V3Mo5 (P4/mmm) by phonons alone in r²SCAN, at 300 K → electronic mean free path ℓ at T = 300 K from r²SCAN, with any spin–orbit coupling correction included 14.2 nm, phonon-limited electrical resistivity at 300 K (r2SCAN, including any spin-orbit correction) 5.78 μΩ·cm
TiGeSi (Cmcm) by phonons alone in r²SCAN, at 300 K → electronic mean free path ℓ at T = 300 K from r²SCAN, with any spin–orbit coupling correction included 13.1 nm, intrinsic (phonon-limited) resistivity ρ at 300 K 20.87 μΩ·cm
Hf₂BC (Cmcm) by the Boltzmann equation for a metal (on r²SCAN's electron-phonon coupling, with PBEsol's spin-orbit correction) → electronic mean free path ℓ at T = 300 K from r²SCAN, with any spin–orbit coupling correction included 8.2 nm, phonon-limited electrical resistivity at 300 K (r2SCAN, including any spin-orbit correction) 22.03 μΩ·cm, electrical resistivity of a square nanowire 8 nm wide at 300 K (r2SCAN, with any SOC correction) 26.4 μΩ·cm, Drude momentum relaxation time of electrons at 300 K in r2SCAN, with any spin-orbit coupling correction included 13.9 fs, resistivity anisotropy ρ_max/ρ_min 2.11, ρph(300 K) along the most conductive axis 15.09 μΩ·cm
Mo₂BeB (Amm2) by phonons alone in r²SCAN, at 300 K → electronic mean free path ℓ at T = 300 K from r²SCAN, with any spin–orbit coupling correction included 6.8 nm, phonon-limited electrical resistivity at 300 K (r2SCAN, including any spin-orbit correction) 15.29 μΩ·cm
Hf₂ZnC (Cmcm) by the Boltzmann equation for a metal (on r²SCAN's electron-phonon coupling, with PBEsol's spin-orbit correction) → electronic mean free path ℓ at T = 300 K from r²SCAN, with any spin–orbit coupling correction included 6.7 nm, phonon-limited electrical resistivity at 300 K (r2SCAN, including any spin-orbit correction) 31.37 μΩ·cm, electrical resistivity of a square nanowire 8 nm wide at 300 K (r2SCAN, with any SOC correction) 34.8 μΩ·cm, Drude momentum relaxation time of electrons at 300 K in r2SCAN, with any spin-orbit coupling correction included 11.5 fs, resistivity anisotropy ρ_max/ρ_min 2.23, ρph(300 K) along the most conductive axis 24.09 μΩ·cm
Zr2Pd3Cu (P4mm) by phonons alone in r²SCAN, at 300 K → electronic mean free path ℓ at T = 300 K from r²SCAN, with any spin–orbit coupling correction included 18.9 nm, intrinsic (phonon-limited) resistivity ρ at 300 K 11.26 μΩ·cm
Pd₇Tl (Fm3̄m) by the Boltzmann equation for a metal (on r²SCAN's electron-phonon coupling, with PBEsol's spin-orbit correction) → electronic mean free path ℓ at T = 300 K from r²SCAN, with any spin–orbit coupling correction included 6.0 nm, phonon-limited electrical resistivity at 300 K (r2SCAN, including any spin-orbit correction) 22.44 μΩ·cm, electrical resistivity of a square nanowire 8 nm wide at 300 K (r2SCAN, with any SOC correction) 35.2 μΩ·cm, Drude momentum relaxation time of electrons at 300 K in r2SCAN, with any spin-orbit coupling correction included 13.8 fs, resistivity anisotropy ρ_max/ρ_min (r2SCAN, with any spin-orbit correction) 1.00, lowest principal value of ρe-ph at 300 K from r2SCAN with any correction for spin-orbit interaction 22.44 μΩ·cm
HfZrC (C2/m) by the Boltzmann equation for a metal (on r²SCAN's electron-phonon coupling, with PBEsol's spin-orbit correction) → electronic mean free path ℓ at T = 300 K from r²SCAN, with any spin–orbit coupling correction included 5.1 nm, intrinsic (phonon-limited) resistivity ρ at 300 K 32.22 μΩ·cm, electrical resistivity of a square nanowire 8 nm wide at 300 K (r2SCAN, with any SOC correction) 42.2 μΩ·cm, Drude momentum relaxation time of electrons at 300 K in r2SCAN, with any spin-orbit coupling correction included 10.2 fs, resistivity anisotropy ρ_max/ρ_min (r2SCAN, with any spin-orbit correction) 1.95, lowest principal value of ρe-ph at 300 K from r2SCAN with any correction for spin-orbit interaction 26.66 μΩ·cm
LaYPd₄ (Cmcm) by phonons alone in r²SCAN, at 300 K → electronic mean free path ℓ at T = 300 K from r²SCAN, with any spin–orbit coupling correction included 15.8 nm, phonon-limited electrical resistivity at 300 K (r2SCAN, including any spin-orbit correction) 20.39 μΩ·cm
LaSnO (P4/nmm) by the Boltzmann equation for a metal (on r²SCAN's electron-phonon coupling, with PBEsol's spin-orbit correction) → electronic mean free path ℓ at T = 300 K from r²SCAN, with any spin–orbit coupling correction included 5.3 nm, phonon-limited electrical resistivity at 300 K (r2SCAN, including any spin-orbit correction) 47.12 μΩ·cm, electrical resistivity of a square nanowire 8 nm wide at 300 K (r2SCAN, with any SOC correction) 52.9 μΩ·cm, Drude momentum relaxation time of electrons at 300 K in r2SCAN, with any spin-orbit coupling correction included 5.5 fs, resistivity anisotropy ρ_max/ρ_min 10.80, ρph(300 K) along the most conductive axis 32.87 μΩ·cm
Sc₄Bi₃Te (Cmmm) by the Boltzmann equation for a metal (on r²SCAN's electron-phonon coupling, with PBEsol's spin-orbit correction) → electronic mean free path ℓ at T = 300 K from r²SCAN, with any spin–orbit coupling correction included 9.8 nm, phonon-limited electrical resistivity at 300 K (r2SCAN, including any spin-orbit correction) 27.03 μΩ·cm, electrical resistivity of a square nanowire 8 nm wide at 300 K (r2SCAN, with any SOC correction) 43.2 μΩ·cm, Drude momentum relaxation time of electrons at 300 K in r2SCAN, with any spin-orbit coupling correction included 17.5 fs, resistivity anisotropy ρ_max/ρ_min 1.05, ρph(300 K) along the most conductive axis 26.19 μΩ·cm
Cu₈Si (I4/mmm) by phonons alone in r²SCAN, at 300 K → electronic mean free path ℓ at T = 300 K from r²SCAN, with any spin–orbit coupling correction included 18.0 nm, phonon-limited electrical resistivity at 300 K (r2SCAN, including any spin-orbit correction) 4.95 μΩ·cm